At the r2SCAN and r2SCAN+rVV10 level, silicon monotelluride in Cmc2₁ (remark: signs depend on the cell's orientation) shows an electronic contribution to the Pockels coefficient r33 of 18.0 pm/V, an electronic contribution to the Pockels coefficient r23 of 4.65 pm/V, an electronic contribution to the Pockels coefficient r42 of 3.76 pm/V, an electronic contribution to the Pockels coefficient r51 of 1.53 pm/V and an electronic contribution to the Pockels coefficient r13 of 1.42 pm/V.
According to DFT (r2SCAN), S1 Se2 Zn3 in Cc (remark: signs depend on the cell's orientation) has a lattice-mediated part of the Pockels coefficient r33 of 0.36 pm/V, a lattice-mediated part of the Pockels coefficient r11 of -0.26 pm/V, a lattice-mediated part of the Pockels coefficient r62 of 0.25 pm/V, a lattice-mediated part of the Pockels coefficient r21 of 0.25 pm/V, a lattice-mediated part of the Pockels coefficient r42 of -0.19 pm/V and a lattice-mediated part of the Pockels coefficient r51 of -0.18 pm/V.